When an ultrathin sheet of ordered Hf0.25Zr0.75S2 (space group P2/m, No. 10) (2-layer slab) is calculated with r2SCAN+D3(BJ) (remark: doubtful), the CBM effective mass is 0.54 m₀.
We ran HSE06 on Al5P2As2Sb (space group R3m, No. 160) and found that its CBM effective mass is 0.32 m₀.
When CdHg3Mg4S2Se6 (space group Cm, No. 8) is calculated with PBEsol (remark: doubtful: the gap is so narrow that the bands may be inverted), the CBM effective mass is 0.06 m₀.
We ran HSE06 on Be2SnSiSbAs3 (space group P1, No. 1) and found that its CBM effective mass is 0.28 m₀.